DFT results

BaCa3Mg4P4H4 (I4mm, no. 107)
functional: HSE
calculated smallest direct gap: 1.881 eV